Computed values

According to DD-RSH-CAM, the point defect Fe_Hf in HfO4Zr (Cmmm) (remark: this charge state isn't settled) has a nearest-neighbor Fe-O distance (charge state -4) of 2.15 Å and an off-centre displacement of the Fe atom at charge -4 of 0.03 Å.